Computed values

Within PBEsol + spin-orbit coupling + Landauer transport, the Σ9 (111)/(-1-15)[1-10] asymmetric tilt grain boundary in CsCl-type IrAl (remark: the same calculation in r2SCAN missed its lab check on pure metals' clean boundaries; may not be converged) is found to have a specific resistance of 13.6 fΩ m², a mean electron reflection probability (incident from the (111) grain) of 80.7 %, a mean electron reflection probability (incident from the (-1-15) grain) of 81.1 % and a Landauer conductance per area of 0.05934 ×10¹⁵ S/m².
Within LDA + Landauer transport, the B20 CoSi(001) / 2.6 O atoms per nm² / B20 CoSi(001) junction (listed from the bottom up, close-packed rows parallel) (remark: the same calculation in r2SCAN missed its lab check on sharp joins of pure metals; an idealized interface; may not be converged; sensitive to the cell, as the crystal has few channels; its magnetic state is unsure) is found to have a specific resistance of 21.3 fΩ m², a mean electron reflection probability of 62.4 % and a Landauer conductance per area of 0.02934 ×10¹⁵ S/m².
the fcc Cu(111) / 7 atomic planes of N-terminated rock-salt TaN(111) / fcc Cu(111) junction (listed from the bottom up, matched at 13:9:13 surface cells, strained by up to 1.5%, each crystal's close-packed rows turned from the last one's by 14° then 14°, the two leads aligned) was studied in LAK + Landauer transport (remark: the same calculation in r2SCAN missed its lab check on sharp joins of pure metals; an idealized interface; a layer is distorted or partly rebuilt), where its specific resistance equals 5.29 fΩ m², its mean electron reflection probability equals 85.5 % and its Landauer conductance per area equals 0.1616 ×10¹⁵ S/m².
Within r²SCAN + Landauer transport, the fcc Ir(111)/Ir(111) interface with 6.9 × 10¹⁴ F atoms/cm² between the two sides (stacking from bottom to top, close-packed rows parallel, leads aligned) (remark: this method missed its lab check on sharp joins of pure metals; an idealized interface; a lower structure may exist) is found to have a specific resistance of 0.820 fΩ m², a mean electron reflection probability of 60.8 % and a Landauer conductance per area of 0.7421 ×10¹⁵ S/m².
Within PBEsol + Landauer transport, the Σ43 (556)[1-10] symmetric tilt grain boundary in bcc Mo (remark: the same calculation in r2SCAN missed its lab check) is found to have a specific resistance of 0.672 fΩ m², a mean electron reflection probability of 45.7 % and a Landauer conductance per area of 0.6805 ×10¹⁵ S/m².
the hcp Ru (21-31) twin boundary was studied in PBEsol + Landauer transport (remark: the same calculation in r2SCAN missed its lab check), where its specific resistance equals 0.767 fΩ m², its mean electron reflection probability equals 53.6 % and its Landauer conductance per area equals 0.6991 ×10¹⁵ S/m².
Within LAK + Landauer transport, the CsCl-type RuAl (1 1 0) planar fault (initial APB vector 1/2[1 -1 1], final vector ≈ [0.63 -0.63 0.5]) (remark: the same calculation in r2SCAN missed its lab check on pure metals' clean boundaries; it slid to another displacement vector as it relaxed) is found to have a specific resistance of 1.82 fΩ m², a mean electron reflection probability of 71.2 % and a Landauer conductance per area of 0.3909 ×10¹⁵ S/m².
Within PBEsol + spin-orbit coupling + Landauer transport, the Σ87 (11 -7 2)[11-2] symmetric tilt grain boundary in bcc Ta (remark: the same calculation in r2SCAN missed its lab check; may depend on the cell's size) is found to have a specific resistance of 0.729 fΩ m², a mean electron reflection probability of 56.2 % and a Landauer conductance per area of 0.7711 ×10¹⁵ S/m².